DFT results

## Ni7Pt (Fm-3m), (1 1 1) surface plane
r²SCAN results
surface energy γ: 2.0 J m-2

## W7N (I4/m), (1 0 3) surface plane
r²SCAN results
surface energy γ: 3.1 J m-2

## FeF4 (I41md), (0 1 1) surface plane
r²SCAN results
remark: may be polar
surface energy γ: 0.3 J m-2

## Pt6GaAl (Fm-3m), (3 3 1) surface plane
r²SCAN results
surface energy γ: 1.9 J m-2

## LaBi2Te4I (P3m1), (0001) surface plane, alternative termination
r²SCAN+rVV10 results
surface energy γ: 0.1 J m-2

## monoclinic CaGa2O4, (1 1 1) surface plane
r²SCAN results
surface energy γ: 1.3 J m-2

## NaZnSnAs (P212121), (110) surface
r²SCAN results
surface energy γ: 0.5 J m-2

## Mg2ZnN2 (P3m1), (01-13) surface
r²SCAN results
remark: may be polar
surface energy γ: 1.3 J m-2

## InPbBi (P63mc), (0001) surface plane
r²SCAN+rVV10 results
surface energy γ: 0.5 J m-2

## Ta2W3Ge2Si8 (I4/mmm), (0 0 1) surface plane
r²SCAN+rVV10 results
surface energy γ: 2.1 J m-2

## LiCr(TeO3)2 (P3), (0001) surface plane
r²SCAN+U results
remark: may be polar
surface energy γ: 0.8 J m-2

## monoclinic WO3 (P21/c), (0 1 0) surface plane
r²SCAN+U results
surface energy γ: 1.1 J m-2